Formula & Symmetry & System & Theory & Remark & Result \\
\hline
bare Mo(110) & - & band of the C-H stretch of CH bonded to two C and two Mo (4 modes per cell) at the reacting site before the step C5H5* + H* → CpH (earlier: CpH dissociates at a bond to H), 1.1 nm² cell & r2SCAN+rVV10 & such values missed their lab check in r2SCAN+rVV10 & min. harmonic freq. in the band 3114 cm⁻¹; maximum harmonic wavenumber among the band's modes 3135 cm⁻¹ \\
near-interface O interstitial at Al$_2$SiO$_5$ on GaN(0001) & - & 3.1 Å into the amorphous Al2SiO5 from interface 2, the N face, (000-1), of GaN against Al2SiO5, bonded to 1 Al + 1 O at charge +1, bonded to 1 Al + 1 Si at charge -2 & HSE06 & one site in one model; this method missed its lab check & defect transition level (+1/0) above E$_V$ of GaN 0.29 eV; conduction band minimum of GaN minus the (+1/0) charge transition level 2.93 eV; +1/0 CTL referenced to the VBM of amorphous Al$_2$SiO$_5$ 1.19 eV; E$_c$ − E(+1/0), amorphous Al$_2$SiO$_5$ 4.53 eV \\
a-In–Ga–Zn–O with cation ratio In:Ga:Zn = 2:1:2 & - & O atom (neighbours Ga at 2.04 Å (which has 5 O), In at 2.21 Å (6 O), In at 2.27 Å (6 O), In at 2.29 Å (6 O)), defect-free, quenched sample 7, 1 eV broadening, energy scale calibrated to ZnO's measured peak & r2SCAN with a full core hole & such values missed their lab check; a learned potential made the glass & oxygen K-edge XAS onset (0.25 Mb cross-section threshold) 531.54 eV; center of gravity of the O K-edge absorption from 528 to 548 eV 538.24 eV; O K-edge NEXAFS peak position (1st of 2) 533.8 eV; E$_{peak}$ (O K-edge XAS, 2nd of 2 peaks) 538.5 eV \\
transition state of the gas-phase ligand metathesis of ReF$_6$ with SiH(CH$_3$)$_3$ yielding ReHF$_5$ and SiF(CH$_3$)$_3$ & - & doublet path & ωB97X-D3(BJ) & - & interatomic distance R(Si-F) of the incipient bond 2.18 Å; MBO(Si···F) for the bond being formed 0.26 \\
fluorinated anatase TiO2(101), with 5.2 terminal F and 5.2 bridging F per nm² & - & recoil ejection of TiF from the surface, kick along the outward normal to the group TiF as a whole with ligands that it shared with its neighbours, which has 5 Ti-O and 1 F-Ti bonds to the surface and whose Ti lies 2.80 Å below the highest atom, 1.16 nm² cell at 0 K & RPBE on r2SCAN geometries & not checked against measurements & energy to remove a neutral TiF fragment to infinity without any relaxation 16.34 eV \\
CH$_3$CH* dissociating to CH$_3$* + CH* on Mo/Si-terminated tetragonal MoSi$_2$ (110) & - & - & r2SCAN+rVV10//rev-vdW-DF2 & not checked against measurements & Δ$_r$E for separately adsorbed species -0.60 eV \\
ordered Hf$_{0.5}$Zr$_{0.5}$O$_2$ & No. 7 & Y$_{Hf}$–Mg$_{Hf}$, polar orthorhombic phase, Hf and Zr in alternate (001) planes, charge 0, spin 1/2, about C1 symmetry & r2SCAN on HSE06 geometries & a lower, rearranged state exists & spin population summed over all Hf atoms -0.01 electrons; spin population summed over all Mg atoms 0.00 electrons; spin population summed over all O atoms 1.03 electrons; spin population summed over all Y atoms 0.00 electrons; spin population summed over all Zr atoms -0.02 electrons \\
gas-phase ligand exchange MoO2(acac)2 + AlCl3 → MoO2(acac)Cl + Al(acac)Cl2 & - & acac: acetylacetonate & r2SCAN-D4//ωB97X-D3(BJ) & not checked against measurements & reaction enthalpy ΔH$_r$ (298 K) -123.9 kJ/mol \\
monoclinic HfO$_2$ & - & La$_{Hf}$–C$_{O}$, on the O site with 4 Hf neighbours at a mean 2.20 Å, net spin 0 μB at charge -1 and 1 μB at charge -2, in a metastable form at charge -1 & HSE06 & a lower electronic state was found; the host also self-traps holes; such barriers missed their lab check, and real ones can be far lower & E$_b$,p (classical, CC diagram, q = -2 before capture) 1.10 eV; Marcus-theory energy barrier to hole capture, initial charge -2 0.96 eV \\
a-SiO$_2$ after densification & - & reaction Si-O + HCl → Si-Cl + H-O of one molecule with one Si-O bond, at one 1.65 Å bond picked for a low transition state, with the attacked Si bonded to 4 O, and the leaving O to 2 Si at an angle of 116° to the bond, at the transition state & r2SCAN+rVV10 & the glass is a bond-switching model & r(Si_attacked–O_leaving) 2.20 Å; distance of the molecule's chlorine atom from the attacked silicon atom 2.13 Å; internuclear distance r from the transferred H to the Cl of the attacking molecule 2.44 Å; interatomic distance between the departing O and the migrating H 0.97 Å \\
Ge & - & Au$_{Ge}$ defect, in its lowest form at each charge & HSE06 & the spin is unsure & ε(+1/0) − E$_{VBM}$ at ΔV/V = -1.5% (hydrostatic) 0.074 eV; ε(+1/0) − E$_{VBM}$ at ΔV/V = +1.5% (hydrostatic) 0.058 eV; ε(+1/0) − E$_{VBM}$ for the lowest-energy orientation under [110] uniaxial stress at -1% strain 0.074 eV; ε(+1/0) − E$_{VBM}$ for the lowest-energy orientation under [110] uniaxial stress at +1% strain 0.076 eV \\
vapor-phase protolysis MoOF$_4$ + CH$_3$CH(CH$_3$)OH -> MoO(CH$_3$CH(CH$_3$)O)F$_3$ + HF & - & - & r2SCAN-D4//ωB97X-D3(BJ) & the same calculation in ωB97M-V missed its lab check on activation energies & activation enthalpy ΔH‡ at 298 K for the singlet pathway from isolated reactants -9.9 kJ/mol \\